Simulation summary

AM05 predicts that Al replacing Ta (Al$_{\mathrm{Ta}}$) in LiNbO3-type lithium tantalate (1 in 8) (remark: doubtful: it includes the strain energy of another functional's geometry) has a substitution energy E$_{sub}$ of 5.8 eV.
r²SCAN+rVV10 predicts that Pd replacing Rh (Pd$_{\mathrm{Rh}}$) (next to 2 Cu, 6 Mg and 6 Rh) in CuMg$_5$Rh$_6$ (space group C2/m) (1 in 12) has a substitution energy E$_{sub}$ of -0.7 eV.
r2SCAN gives Hf replacing Zr (Hf$_{\mathrm{Zr}}$) in PbSe$_4$Tl$_2$Zr (space group C2/c) (1 in 4) a substitution energy E$_{sub}$ of 0.1 eV.
PBEsol predicts that Si replacing Ga (Si$_{\mathrm{Ga}}$) in As$_2$GaPd$_7$ (space group I4/mmm) (1 in 5) has a substitution energy E$_{sub}$ of 0.2 eV.